First-principles data

ordered Ga0.8Al0.2P0.6As0.4(11-20) surface (R3m, No. 160), film thickness 5.9 Å; LDA (remark: doubtful: it includes the strain energy of another functional's geometry); surface energy: 0.96 J/m²
AgZnGa(100) surface (I4mm, No. 107), film thickness 12.1 Å; PBEsol; surface energy: 0.92 J/m²
Cu2Ru3O8(100) surface (C2/m, No. 12), film thickness 9.4 Å; PBEsol (remark: doubtful); surface energy: 0.34 J/m²
TaCrAlC(10-10) surface (P63mc, No. 186), film thickness 12.9 Å; r2SCAN (remark: doubtful: the reference from which the result counts may be unsound); surface energy: 2.49 J/m²
Ag4SbSe4 (C2/m), (110) surface, 7.4 Å film; r2SCAN (remark: doubtful: it includes the strain energy of another functional's geometry); surface energy: 0.27 J/m²
Sn5S6(010) surface (C2/m, No. 12), film thickness 11.2 Å; HISS (remark: doubtful: it includes the strain energy of another functional's geometry); surface energy: 0.40 J/m²
TaNb2Ru5(100) surface (Pbam, No. 55), film thickness 5.4 Å; HISS (remark: doubtful: it includes the strain energy of another functional's geometry); surface energy: 3.39 J/m²
La2AgF8(010) surface (C2/m, No. 12), film thickness 5.6 Å; SevenNet-l3i5 (machine-learned potential); surface energy: 0.38 J/m²